First-principles data

compound & case & theory & remark & result \\
\hline
gaseous Rh(acac)(C2H4) & name: (acetylacetonato)(ethylene)rhodium & G0W0@ωB97X-D3(BJ)//ωB97X-D3(BJ) & not checked against measurements & binding energy of occupied level 25 (counted from the highest, with levels of like energy grouped) 23.9 eV; binding energy of occupied level 26 (counted from the highest, with levels of like energy grouped) 24.6 eV; binding energy of occupied level 27 (counted from the highest, with levels of like energy grouped) 31.4 eV \\
gaseous IrCp(CO)(SMe2) & name: carbonyl(cyclopentadienyl)(dimethyl sulfide)iridium & G0W0@ωB97X-D3(BJ)//ωB97X-D3(BJ) & not checked against measurements & binding energy of occupied level 25 (counted from the highest, with levels of like energy grouped) 22.5 eV; binding energy of occupied level 26 (counted from the highest, with levels of like energy grouped) 23.1 eV; binding energy of occupied level 27 (counted from the highest, with levels of like energy grouped) 25.5 eV; binding energy of occupied level 28 (counted from the highest, with levels of like energy grouped) 27.0 eV; binding energy of occupied level 29 (counted from the highest, with levels of like energy grouped) 32.7 eV \\
gaseous MoO(Me-amd)2 & name: bis(N,N'-dimethylacetamidinato)oxomolybdenum & G0W0@ωB97X-D3(BJ)//ωB97X-D3(BJ) & not checked against measurements & binding energy of occupied level 25 (counted from the highest, with levels of like energy grouped) 26.5 eV; binding energy of occupied level 26 (counted from the highest, with levels of like energy grouped) 29.1 eV \\
gaseous Zr(MeCp)2Me(OMe) & name: methoxo(methyl)bis(methylcyclopentadienyl)zirconium & G0W0@ωB97X-D3(BJ)//ωB97X-D3(BJ) & not checked against measurements & binding energy of occupied level 25 (counted from the highest, with levels of like energy grouped) 26.8 eV; binding energy of occupied level 26 (counted from the highest, with levels of like energy grouped) 29.2 eV; binding energy of occupied level 27 (counted from the highest, with levels of like energy grouped) 35.8 eV \\